* monoclinic (P21/c) Hf0.5Zr0.5O2 with Ag on 6.25% of the cation sites and compensating vacancies on 4.69% of the O sites, stress-free, one quasi-random Hf15Zr15Ag2O61 cell: r²SCAN+rVV10 effective coordination number of Ag 3.5, average bond distance of Ag to its bonded neighbors 2.263 angstrom, effective coordination number of Hf 6.5, average bond distance of Hf to its bonded neighbors 2.118 angstrom, effective coordination number of Zr 6.4, average bond distance of Zr to its bonded neighbors 2.130 angstrom